DFT results

rev-vdW-DF2 gives Ir-doped Ru(10-10) (one substitutional Ir in the topmost layer) a z(Ir) − z(top atoms of clean surface) of 0.00 Å, an Ir displacement from the ideal lattice site of 0.00 Å, a nearest Ir–Ru separation of 2.63 Å, a net Bader charge of Ir of -0.38 e and a greatest distance moved by a host atom of 0.02 Å.